First-principles data

Within DFT (r2SCAN), a nearest-neighbor H_i–Nb_W pair in 2H-WSe2 (P6_3/mmc, no. 194) is found to have a complex binding energy (Nb_W⁻ + H_i⁺ → (Nb_W-H_i)⁰, isolated defects minus complex) of 0.64 eV.

Within hybrid DFT (HSE06), a nearest-neighbor La_Zr–Ga_Hf pair in monoclinic ordered Hf0.5Zr0.5O2 (Pc, no. 7) (long-range-ordered alloy) (remark: the host may rearrange around Ga_Hf–La_Zr(0)) is found to have a complex binding energy (neutral defects, isolated defects minus complex) of 1.45 eV.

A nearest-neighbor N_O–Mg_In pair in bixbyite In2O3 was studied in hybrid DFT (HSE06), where its complex binding energy (Mg_In⁻ + N_O³⁺ → (Mg_In-N_O)²⁺, isolated defects minus complex) equals 2.28 eV, its complex binding energy (Mg_In⁻ + N_O²⁺ → (Mg_In-N_O)⁺, isolated defects minus complex) equals 1.59 eV and its complex binding energy (Mg_In⁻ + N_O⁰ → (Mg_In-N_O)⁻, isolated defects minus complex) equals -0.12 eV.

A nearest-neighbor H_i–C_O pair in m-HfO2 was studied in PBE0 (remark: C_O–H_i(+7) may not be converged; the host may rearrange around C_O(+6); C_O(+6) may not be converged), where its complex binding energy (C_O⁶⁺ + H_i⁺ → (C_O-H_i)⁷⁺, isolated defects minus complex) equals -1.85 eV.

Within hybrid DFT (HSE06), a nearest-neighbor F_i–As_Si pair in alpha-quartz SiO2 (remark: F_i(+1) can rearrange into a lower defect; F_i can rearrange into a lower defect) is found to have a complex binding energy (Fermi energy at the valence band edge, isolated defects minus complex) of -0.87 eV.

A nearest-neighbor Zn_Ga–Al_Ga pair in monoclinic ZnGaInO4 (P2/m, no. 10) (long-range-ordered alloy) was studied in DFT (r2SCAN), where its complex binding energy (Al_Ga⁰ + Zn_Ga⁰ → (Al_Ga-Zn_Ga)⁰, isolated defects minus complex) equals 0.04 eV and its complex binding energy (Al_Ga⁰ + Zn_Ga⁻ → (Al_Ga-Zn_Ga)⁻, isolated defects minus complex) equals 0.04 eV.

Within DFT (r2SCAN), a nearest-neighbor O_i–S_C pair in 4H-SiC (remark: S_C–O_i(+2) is lower with its parts further apart) is found to have a complex binding energy (S_C²⁺ + O_i⁰ → (S_C-O_i)²⁺, isolated defects minus complex) of -0.09 eV.

A nearest-neighbor Sr_Zr–C_O pair in monoclinic ZrO2 was studied in DFT (r2SCAN), where its complex binding energy (C_O²⁺ + Sr_Zr²⁻ → (C_O-Sr_Zr)⁰, isolated defects minus complex) equals 1.35 eV, its complex binding energy (C_O⁺ + Sr_Zr²⁻ → (C_O-Sr_Zr)⁻, isolated defects minus complex) equals 0.93 eV, its complex binding energy (C_O⁰ + Sr_Zr²⁻ → (C_O-Sr_Zr)²⁻, isolated defects minus complex) equals 0.55 eV and its complex binding energy (C_O²⁻ + Sr_Zr²⁻ → (C_O-Sr_Zr)⁴⁻, isolated defects minus complex) equals -1.43 eV.

Within hybrid DFT (HSE06), a nearest-neighbor Zn_Si–Te_Si pair in diamond cubic Si is found to have a complex binding energy (Fermi energy at the valence band edge, isolated defects minus complex) of 1.45 eV, a complex binding energy (Fermi energy at mid-gap, isolated defects minus complex) of 2.31 eV, a complex binding energy (Fermi energy at the conduction band edge, isolated defects minus complex) of 1.82 eV and a complex binding energy (neutral defects, isolated defects minus complex) of 3.17 eV.

Within hybrid DFT (HSE06), Al on Ga's site next to Ca on Ga's site in β-Ga2O3 (C2/m) is found to have a complex binding energy (Fermi level at the host's own trapped hole's level, isolated defects minus complex) of 0.12 eV, a complex binding energy (Fermi energy at mid-gap, isolated defects minus complex) of 0.05 eV, a complex binding energy (Fermi energy at the conduction band edge, isolated defects minus complex) of 0.05 eV and a complex binding energy (neutral defects, isolated defects minus complex) of 0.10 eV.

A nearest-neighbor Ca_Ga–Be_Ga pair in wurtzite GaN was studied in hybrid DFT (HSE06) (remark: the host may rearrange around Be_Ga–Ca_Ga(+1)), where its complex binding energy (Fermi energy at the valence band edge, isolated defects minus complex) equals 1.38 eV.

Within hybrid DFT (HSE06), a nearest-neighbor Zr_Al–C_Al pair in sapphire (Al2O3) is found to have a complex binding energy (Fermi energy at the valence band edge, isolated defects minus complex) of -0.19 eV and a complex binding energy (Fermi energy at mid-gap, isolated defects minus complex) of 0.67 eV.

A nearest-neighbor V_N–O_N pair in beta-Si3N4 was studied in hybrid DFT (HSE06) (remark: the host may rearrange around O_N(0)), where its complex binding energy (O_N⁰ + V_N⁻ → (O_N-V_N)⁻, isolated defects minus complex) equals 1.53 eV.

A nearest-neighbor In_Ga–Be_Ga pair in ZB GaAs was studied in DFT (r2SCAN), where its complex binding energy (Be_Ga⁻ + In_Ga⁰ → (Be_Ga-In_Ga)⁻, isolated defects minus complex) equals 0.03 eV.

N on O's site next to interstitial H in alpha-SnO (P4/nmm) was studied in hybrid DFT (HSE06), where its complex binding energy (Fermi energy at the valence band edge, isolated defects minus complex) equals 0.76 eV, its complex binding energy (Fermi energy at mid-gap, isolated defects minus complex) equals 0.76 eV, its complex binding energy (Fermi energy at the conduction band edge, isolated defects minus complex) equals 0.76 eV and its complex binding energy (neutral defects, isolated defects minus complex) equals 1.38 eV.

Within hybrid DFT (HSE06), a nearest-neighbor S_N–O_N pair in wurtzite AlN is found to have a complex binding energy (Fermi energy at the valence band edge, isolated defects minus complex) of -0.46 eV, a complex binding energy (Fermi energy at mid-gap, isolated defects minus complex) of -0.46 eV, a complex binding energy (Fermi energy at the conduction band edge, isolated defects minus complex) of 0.93 eV and a complex binding energy (neutral defects, isolated defects minus complex) of 1.55 eV.

Within PBE0, a nearest-neighbor V_Hf–F_O pair in tetragonal HfSiO4 (I4_1/amd, no. 141) (remark: F_O–v_Hf(-5) has rearranged away from the named sites; the host may rearrange around F_O–v_Hf(-5); F_O–v_Hf(-5) may not be converged; the host may rearrange around F_O(-1); v_Hf(-4) may not be converged) is found to have a complex binding energy (F_O⁻ + V_Hf⁴⁻ → (F_O-V_Hf)⁵⁻, isolated defects minus complex) of -0.45 eV.

Within hybrid DFT (HSE06), a nearest-neighbor N_O–N_O pair in rutile SnO2 (remark: N_O(+5) can rearrange into a lower defect; N_O(+5) may not be converged; the host may rearrange around N_O(+5)) is found to have a complex binding energy (Fermi energy at the valence band edge, isolated defects minus complex) of -1.32 eV.

Within hybrid DFT (HSE06), a vacancy of Ge next to a vacancy of Si in zinc-blende SiGe (F-43m) (an ordered alloy) (remark: v_Ge–v_Si can rearrange into a lower defect; v_Ge(-3) can rearrange into a lower defect) is found to have a complex binding energy (Fermi energy at the conduction band edge, isolated defects minus complex) of 1.21 eV.

N on O's site next to N on O's site in wurtzite ZnO (P63mc) was studied in DFT (r2SCAN), where its complex binding energy (N_O⁺ + N_O⁺ → (N_O-N_O)²⁺, isolated defects minus complex) equals 2.25 eV, its complex binding energy (N_O⁻ + N_O⁰ → (N_O-N_O)⁻, isolated defects minus complex) equals 0.41 eV and its complex binding energy (N_O⁻ + N_O⁻ → (N_O-N_O)²⁻, isolated defects minus complex) equals -0.44 eV.

A nearest-neighbor V_La–Hf_La pair in hexagonal La2O3 was studied in hybrid DFT (HSE06) (remark: Hf_La–v_La(-4) may not be converged), where its complex binding energy (Fermi energy at the conduction band edge, isolated defects minus complex) equals 0.18 eV.

Within hybrid DFT (HSE06), a nearest-neighbor H_i–Mg_Cu pair in cuprite (Cu2O) (remark: the host may rearrange around Mg_Cu–H_i(+1)) is found to have a complex binding energy (Fermi energy at the valence band edge, isolated defects minus complex) of 0.00 eV.